First-principles data

1. H interstitial near the SiO2/Si(001) interface (model 2), d = 1.9 Å into Si from interface 2, 2-fold Si coordination for q = +1, 1-fold for q = -1: TASK (remark: one site in one model; the same calculation in HSE06 missed its lab check) (+1/0) charge transition level above the Si VBM 0.34 eV, (0/-1) charge transition level above the Si VBM 0.55 eV